{"formula": "monoclinic HfO₂", "case": "Au dopant on a Hf site, charge -2, spin 1/2, about C1 symmetry, nucleus: O with 3 Hf at 2.13 to 2.18 Å and 1 Au at 2.23 Å, 2.23 Å from the atom with the most spin", "xc": "DD-PBE0 on HSE06 geometries", "a_iso(¹⁷O) [MHz]": -70.1, "oxygen-17 anisotropic hyperfine constant b, defined by A∥ = a + 2b [MHz]": -20.6, "¹⁷O quadrupolar coupling constant C_Q [MHz]": -2.38, "N↑ − N↓ in the atom's Voronoi cell [electrons]": 0.122}